{"compound": "short-circuited LaNiO3(001)/Hf0.5Zr0.5O2(001)/LaNiO3(001) capacitor with a polar Pca2_1 film and NiO2-terminated electrodes", "system": "8 cation planes thick, ordered alloy, cubic perovskite LaNiO3 strained to fit the film, abrupt single-domain model, polarization counted from cubic fluorite, at the interface that the polarization points toward", "method": "r²SCAN+rVV10", "remark": "not checked against measurements; the electrode is strained by up to 6.2%; an electrode reconstructed", "number of contacts per unit area between film O and electrode Ni atoms [per nm²]": 7.6, "shortest contact distance between film O and electrode Ni atoms [Å]": 1.86, "mean contact distance between the film's oxygen and the electrode's nickel atoms [Å]": 1.86, "number of contacts per unit area between film Hf and electrode O atoms [per nm²]": 11.4, "shortest contact distance between film Hf and electrode O atoms [Å]": 2.26, "mean contact distance between the film's hafnium and the electrode's oxygen atoms [Å]": 2.34}
{"compound": "isolated C⁰–Pt⁰ atom pair", "system": "state: lowest found, energy reference: free atoms", "method": "scalar-relativistic LDA", "remark": "not checked against measurements; lacks spin-orbit coupling, which matters here", "pair interaction energy at an interatomic distance of 0.8 Å [eV]": 123.6, "pair interaction energy at an interatomic distance of 0.9 Å [eV]": 67.34, "pair interaction energy at an interatomic distance of 1 Å [eV]": 35.05, "pair interaction energy at an interatomic distance of 1.1 Å [eV]": 16.06, "pair interaction energy at an interatomic distance of 1.2 Å [eV]": 4.768, "pair interaction energy at an interatomic distance of 1.3 Å [eV]": -1.878}
{"compound": "polar orthorhombic hafnia", "space_group": "Pca2_1, No. 29", "system": "nitrogen in an interstitial position, most stable configuration on the diffusion path", "method": "PBEsol", "remark": "depends on the cell's size; a rival form or path lies close; not checked against measurements", "V_rel (q = -3, E_F = VBM) [Å^3]": 10.9, "defect relaxation volume in charge state -3 at E_F = E_CBM [Å^3]": 5.5}
{"compound": "Mo", "space_group": "Im-3m", "system": "N trapped at a vacancy, N next to 5 Mo, including the vacancy's formation, N taken from N2 gas", "method": "r²SCAN+rVV10 on rescaled r²SCAN geometries", "remark": "not checked against measurements", "solution energy without ZPE correction [eV]": 1.64, "zero-point-corrected dissolution energy (zero-point term from r²SCAN) [eV]": 1.66}
{"compound": "clean (110) surface of RuAl", "system": "surface Ru atom (bonded to 6 Al and 4 Ru, and to O of the adsorbate; level with the adsorbate-free surface's top heavy atom; one of 4 alike) beside reacted H2O2 (split into 2 × OH (on Al and Ru)), surface coverage 1.00 nm⁻²", "method": "r²SCAN ΔSCF on r²SCAN+rVV10 geometries", "remark": "its lab check passed, but had no case like this; its calibration, in a metal, may not carry over; other products may be lower", "Fermi-referenced Ru 3d5/2 XPS binding energy calibrated to a single measured peak [eV]": 278.65}
{"compound": "(001)-oriented silicon with a chemisorbed chlorine adlayer (2×1 reconstruction)", "system": "reaction BH3(g) + Cl* → BH2* + HCl(g) (exchange with a surface group; the two bonds swap partners) at a surface Si atom, simulation cell of area 2.36 nm²", "method": "rev-vdW-DF2//r²SCAN+rVV10", "remark": "not checked against measurements", "E(TS) − E(adsorbed reactants) [eV]": 1.61, "transition-state energy relative to the separated reactants [eV]": 1.39, "reverse energy barrier from the product state before desorption [eV]": 1.17, "overall E_a (max. rise from any state to a later state, incl. desorption) [eV]": 1.61}
{"compound": "dissociative electron ionisation of an isolated IrCl3(NH2) molecule giving neutral IrCl2(NH2), Cl⁺ and 2 outgoing electrons", "method": "PBE0-D3(BJ)//ωB97X-D3(BJ)", "remark": "not checked against measurements", "thermochemical threshold at 0 K [eV]": 15.43}
{"compound": "α-quartz silicon dioxide", "system": "iridium in an interstitial position, charge +1, spin 1, about C2 symmetry, nucleus: Ir with 2 O at 2.08 Å, part of the defect and with the most spin", "method": "r²SCAN on HSE06 geometries", "net unpaired spin inside the atomic Voronoi polyhedron [electrons]": 1.667}
{"compound": "reaction Ta(CH3OH)N* → TaN* + CH3OH* on N-terminated ε-TaN(10-11)", "method": "optB88-vdW//rev-vdW-DF2", "remark": "the same calculation in rev-vdW-DF2 missed its lab check; the barrier may be far too high, as the path may not begin at the reactant's lowest pose", "activation barrier relative to the adsorbed reactant [eV]": 1.17}
{"compound": "gas-phase dissociative ionization e⁻ + Ta(NtBu)(NEtMe) → Ta(NtBu) + NEtMe⁺ (rearranged) + 2 e⁻", "method": "B2GP-PLYP-D3(BJ)//ωB97X-D3(BJ)", "remark": "not checked against measurements", "thermochemical threshold at 0 K [eV]": 9.03}
{"compound": "low-density a-InGaZnO4 model with ρ = 5.24 g·cm⁻³", "system": "O atom (bonded to 1 In, 1 Ga and 1 Zn; 3.48 Å from the defect) at an O vacancy holding one H (charge -1; as H on metal; the missing O was bonded to 1 In and 2 Zn; nearest metals In at 1.7 Å, Zn at 1.8 Å, Zn at 1.9 Å, Zn at 2.5 Å and Zn at 3.2 Å)", "method": "r2SCAN", "remark": "such values missed their lab check; a learned potential made the glass; metals trap two of the electrons, and in HSE06 such forms are almost never as stable as charge +1", "oxygen-17 quadrupolar coupling C_Q [MHz]": 5.55, "EFG tensor asymmetry": 0.40}
{"compound": "isolated Ge⁰–Ba⁰ atom pair", "system": "interaction energy as a fraction of the bare internuclear repulsion, lowest state identified", "method": "scalar-relativistic r²SCAN", "remark": "not checked against measurements", "Coulomb screening factor for atoms 0.7 Å apart": 0.0229, "Coulomb screening factor for atoms 0.8 Å apart": 0.0158, "Coulomb screening factor for atoms 0.9 Å apart": 0.0110, "Coulomb screening factor for atoms 1 Å apart": 0.00787, "Coulomb screening factor for atoms 1.1 Å apart": 0.00576, "Coulomb screening factor for atoms 1.2 Å apart": 0.00425}
{"compound": "the gas-phase reaction Te(SiMe3)2 + HF → Te(SiMe3)F + SiHMe3", "method": "ωB97M(2)//PBE0-D3(BJ)", "remark": "not checked against measurements", "reaction enthalpy at 298 K [kJ mol⁻¹]": 124.6}
{"compound": "wurtzite-type GaN with lanthanum substituted on 8.33% of the cation sites", "system": "(0001) thin film, 0% epitaxial strain, one Ga44La4N48 SQS supercell, lowest unconstrained path found for ferroelectric switching of 48 f.u.", "method": "LDA", "remark": "not checked against measurements", "ΔE_sw (switching barrier) [meV per formula unit]": 89.0}
{"compound": "vitreous Hf2Si2O5N2", "system": "reaction Si-N + H2O → Si-OH + H-N of one molecule with one Si-N bond, at one 1.78 Å bond picked for a low transition state and for a low product, with the attacked Si bonded to 3 O and 1 N, and the leaving N to 3 Si at angles of 116° and 120° to the bond", "method": "PBE0-D3(BJ) on r²SCAN+rVV10 geometries", "remark": "not checked against measurements; a learned potential made the glass; the search is unsure in glasses with a metal", "pre-reactive complex energy relative to the separated reactants (free molecule and empty glass) [eV]": -0.40}
{"compound": "gaseous Ru(EtCp)(CO)⁺", "system": "singlet, cation of: carbonyl(ethylcyclopentadienyl)ruthenium", "method": "ωB97X-D3(BJ)", "minimum Ru–C distance between central atom and ligand [Å]": 1.967, "longest Ru–C distance from the central atom to a ligand [Å]": 2.184, "C-Ru-EtCp angle [degrees]": 125}
{"compound": "polar orthorhombic Hf0.5Zr0.5O2 (space group 29) with a cation-site Ti fraction of 6.25%", "system": "(111) thin film, -1% epitaxial strain, one Hf15Zr15Ti2O64 SQS supercell, lowest unconstrained path found for ferroelectric switching of 32 f.u.", "method": "HSE06 on r²SCAN+rVV10 geometries", "remark": "not checked against measurements", "ΔE_sw (switching barrier) [meV per formula unit]": 39.2}
{"compound": "dissociative electron capture by gaseous IrOI2 to give IrI2 + O⁻", "method": "CCSD(T)//ωB97X-D3(BJ)", "remark": "not checked against measurements; some of this molecule's thresholds have a large triples correction", "thermochemical threshold at 0 K [eV]": 3.06}
{"compound": "asymmetric 74° grain boundary (-2 -8 5)/(6 -2 9) in L10 TiAl", "method": "r2SCAN", "remark": "not checked against measurements; a lower structure may exist; sensitive to the k-points", "GBE [J m⁻²]": 0.82}
{"compound": "[Al(C2H5O7P2)(OH)(H2O)3]⁻ dissolved in water", "system": "octahedral, singlet, ligand bound by 2 phosphoryl O, protonated at alcohol O and phosphoryl O; ligand, in any protonation state: 1-hydroxyethane-1,1-diphosphonate", "method": "ωB97M-V/SMD//B3LYP-D4 with no outer waters", "IAO net charge q(Al) [e]": 1.43, "intrinsic atomic orbital charge on the 1-hydroxyethane-1,1-diphosphonate ligand [e]": -2.38, "⟨q_IAO⟩ of the H₂O ligands [e]": 0.16, "partial charge on the hydroxide ligand from intrinsic atomic orbital analysis [e]": -0.54, "highest IAO charge on any H atom [e]": 0.445}
{"compound": "anatase TiO2 supercell of 16 formula units with 2 Ti replaced by Bi and 1 O vacancy", "system": "lowest-energy configuration in the search, zero-stress geometry, symmetry P-1, a ≤ b along the parent anatase axes, single-domain crystal at constant strain, 0 K", "method": "PBEsol", "remark": "the same calculation in r2SCAN+rVV10 missed its lab check; the anatase cell is partly reconstructed", "lowest principal static dielectric constant": 30.3, "intermediate principal static dielectric constant": 38.1, "maximum principal static relative permittivity": 52.7}
{"compound": "an N dangling bond (backed by three Ga) near the interface of Al2O3 on GaN(0001)", "system": "1.1 Å into the GaN from interface 2, the N face, (000-1), of GaN against Al2O3, total charge 0, reaction: N• + H2 → N-H + H", "method": "r²SCAN+rVV10", "remark": "one path at one site in one model; the start was held apart, and is no minimum; the released atom ends up bonded, not free; not checked against measurements", "formation energy of the initial state from the neutral dangling bond and gas-phase H2 [eV]": 0.48}
{"compound": "a-InGaZnO (In:Ga:Zn = 1:2:1)", "system": "O atom (bonded to 3 Ga at 1.89 to 1.98 Å), melt-quench model no. 3, without defects", "method": "r²SCAN with semicore states", "remark": "such values missed their lab check; a learned potential made the glass", "oxygen-17 quadrupolar coupling C_Q [MHz]": 4.48}
{"compound": "TaCl5 adsorbate on a free graphene layer", "system": "adsorbed without dissociation, 0.77/nm²", "method": "r²SCAN+rVV10", "Bader charge on the adsorbate (net, positive for electron loss) [e]": -0.03, "change in work function on adsorption (ΔΦ) [eV]": 0.19}
{"compound": "an O vacancy near the interface of amorphous HfO2 on amorphous InGaZnO4", "system": "2.4 Å into the amorphous InGaZnO4 from interface 1", "method": "HSE06", "remark": "one site in one model; shallow levels aren't counted; includes a wider rearrangement of the stack; a lower structure may be missing", "charge state stable throughout the band gap of amorphous InGaZnO4 [e]": 2}
{"compound": "1T-hafnium disulphide", "space_group": "P-3m1, No. 164", "system": "tungsten in an interstitial position", "method": "HSE06", "nearest-neighbor W-S distance (charge state +4) [Å]": 2.44, "nearest-neighbor W-S distance (charge state +3) [Å]": 2.48, "nearest-neighbor W-S distance (charge state +2) [Å]": 2.49, "nearest-neighbor W-S distance (charge state +1) [Å]": 2.49}
{"compound": "gaseous HfCpBr2", "system": "name: dibromo(cyclopentadienyl)hafnium", "method": "binary-encounter-Bethe (BEB) theory on Hartree-Fock orbitals with an ωB97M-V threshold", "remark": "not checked against measurements; Hartree-Fock's electronic state may differ from DFT's", "50 eV total electron ionisation (EI) cross-section [Å²]": 21.7, "70 eV total electron ionisation (EI) cross-section [Å²]": 22.4, "100 eV total electron ionisation (EI) cross-section [Å²]": 21.3, "200 eV total electron ionisation (EI) cross-section [Å²]": 16.5, "500 eV total electron ionisation (EI) cross-section [Å²]": 9.47, "1000 eV total electron ionisation (EI) cross-section [Å²]": 5.70}
{"compound": "F-terminated α-Al2O3(0001) (10.2 F/nm²)", "system": "ligand transfer F* + Al(CH3)3 → CH3* + AlF(CH3)2, which hands CH3 to a top Al atom (originally bonded to 2 O and 2 F), cell area 1.37 nm²", "method": "rev-vdW-DF2//r²SCAN+rVV10", "remark": "not checked against measurements; the starting site has a lower form", "binding energy of the reactant on the surface before reaction (negative if bound) [eV]": -1.24, "reaction energy ΔE = E(separated products) − E(separated reactants) [eV]": -0.48, "reaction energy to the adsorbed products, referenced to the separated reactants, excluding desorption [eV]": -1.40, "desorption energy of the volatile product [eV]": 0.92}
{"compound": "gaseous TiCl2(NEt2)", "system": "name: dichloro(diethylamido)titanium", "method": "ωB97M-V without VV10//ωB97X-D3(BJ)", "magnitude of the dipole moment [D]": 4.14}
{"compound": "AlCl2⁻ formation through loss of neutral CF3 in DEA to gaseous Al(CF3)Cl2", "method": "CCSD(T)//ωB97X-D3(BJ)", "remark": "not checked against measurements", "thermochemical threshold at 0 K [eV]": 0.96}
{"compound": "SiH2CH3 on the Si-terminated tetragonal MoSi2(112) surface at an initial F coverage of 14.5 atoms/nm²", "system": "A = 1.24 nm²", "method": "optB88-vdW//rev-vdW-DF2", "remark": "the same calculation in rev-vdW-DF2 missed its lab check on clean surfaces; the surface itself rearranges; the layer has a lower arrangement that the search missed; may include a further rebuilding of the surface", "formation energy relative to CH4(g), SiH4(g) and H2(g) [eV]": 0.00, "coverage-induced change in adsorption energy from the clean surface (positive if weaker) [eV]": 0.66}
{"compound": "pristine monoclinic WO3(001)", "system": "etch step COF2(g) → COF (on 1 O) + F (on 1 W) (COF2 breaking its C-F bond), cell area 1.08 nm²", "method": "HSE06-D3(BJ)//r²SCAN+rVV10", "remark": "not checked against measurements", "binding energy of the reactant on the surface before reaction (negative if bound) [eV]": -0.64, "reaction energy referenced to the separated reactants [eV]": 0.52}